DFT results

triclinic Ca15Zn4BeO20 in P1, no. 1 by r²SCANh → calculated VBM–CBM gap 4.46 eV
CaMg2Al6O12 in P-6 by HSE06 hybrid DFT → calculated VBM–CBM gap 5.15 eV
cubic strontium stannate in Pm-3m, no. 221 by HSE06 hybrid DFT → calculated VBM–CBM gap 3.21 eV; vs experiment: SrSnO3 (Pnma): band gap = 3.93 eV
trigonal Hf3PdPtAuAl2Sb in P3m1, no. 156 by HSE06 hybrid DFT → calculated VBM–CBM gap 0.65 eV